{"compound": "Zn3In2Se6", "space_group": "R3", "system": "at 600 K", "method": "r2SCAN+rVV10", "frequency at which the normalised accumulated lattice thermal conductivity reaches 50% [cm⁻¹]": 30, "frequency at which the normalised accumulated lattice thermal conductivity reaches 90% [cm⁻¹]": 58}
{"compound": "Ba6PdS5", "space_group": "#12", "system": "T/K = 600", "method": "r2SCAN+rVV10", "frequency at which the normalised accumulated lattice thermal conductivity reaches 50% [cm⁻¹]": 33, "frequency at which the normalised accumulated lattice thermal conductivity reaches 90% [cm⁻¹]": 75}
{"compound": "InAsO4", "space_group": "#62", "system": "T/K = 600", "method": "r2SCAN meta-GGA", "frequency at which the normalised accumulated lattice thermal conductivity reaches 50% [cm⁻¹]": 51, "frequency at which the normalised accumulated lattice thermal conductivity reaches 90% [cm⁻¹]": 165}
{"compound": "IrSi3As2", "space_group": "#1", "system": "T/K = 300", "method": "r2SCAN meta-GGA", "frequency at which the normalised accumulated lattice thermal conductivity reaches 50% [cm⁻¹]": 63, "frequency at which the normalised accumulated lattice thermal conductivity reaches 90% [cm⁻¹]": 108}
{"compound": "orthorhombic CaHfO3", "system": "T/K = 300", "method": "r2SCAN meta-GGA", "frequency at which the normalised accumulated lattice thermal conductivity reaches 50% [cm⁻¹]": 66, "frequency at which the normalised accumulated lattice thermal conductivity reaches 90% [cm⁻¹]": 270}
{"compound": "cadmium ferrite (CdFe2O4)", "system": "T/K = 300", "method": "r2SCAN+U", "frequency at which the normalised accumulated lattice thermal conductivity reaches 50% [cm⁻¹]": 56, "frequency at which the normalised accumulated lattice thermal conductivity reaches 90% [cm⁻¹]": 187}
{"compound": "Sr6TaO8", "space_group": "#225", "system": "T/K = 300", "method": "r2SCAN meta-GGA", "frequency at which the normalised accumulated lattice thermal conductivity reaches 50% [cm⁻¹]": 46, "frequency at which the normalised accumulated lattice thermal conductivity reaches 90% [cm⁻¹]": 216}
{"compound": "BiRuSe", "space_group": "P21/c", "system": "at 600 K", "method": "r2SCAN meta-GGA", "frequency at which the normalised accumulated lattice thermal conductivity reaches 50% [cm⁻¹]": 46, "frequency at which the normalised accumulated lattice thermal conductivity reaches 90% [cm⁻¹]": 99}
{"compound": "CaZn7O8", "space_group": "#156", "system": "T/K = 300", "method": "r2SCAN meta-GGA", "frequency at which the normalised accumulated lattice thermal conductivity reaches 50% [cm⁻¹]": 64, "frequency at which the normalised accumulated lattice thermal conductivity reaches 90% [cm⁻¹]": 154}
{"compound": "MnP-type PtGe", "space_group": "Pnma", "system": "at 600 K", "method": "r2SCAN meta-GGA", "frequency at which the normalised accumulated lattice thermal conductivity reaches 50% [cm⁻¹]": 44, "frequency at which the normalised accumulated lattice thermal conductivity reaches 90% [cm⁻¹]": 103}
{"compound": "BaPt(AsO4)2", "space_group": "P-3", "system": "at 300 K", "method": "r2SCAN meta-GGA", "frequency at which the normalised accumulated lattice thermal conductivity reaches 50% [cm⁻¹]": 47, "frequency at which the normalised accumulated lattice thermal conductivity reaches 90% [cm⁻¹]": 229}
{"compound": "Pt2S3", "space_group": "#166", "system": "T/K = 300", "method": "r2SCAN+rVV10", "frequency at which the normalised accumulated lattice thermal conductivity reaches 50% [cm⁻¹]": 87, "frequency at which the normalised accumulated lattice thermal conductivity reaches 90% [cm⁻¹]": 130}